CCSD(T)//PBE0-D3(BJ) gives the gas-phase reaction Zn(NEtMe)2 + H2O → Zn(NEtMe)(OH) + HNEtMe (remark: not checked against measurements; the saddle lies below the separated products; the reactants first form a complex; the barrier from the reactants' complex may be much higher) a H_TS − ΣH(separated reactants) at 298 K, one step of -30.4 kJ mol⁻¹.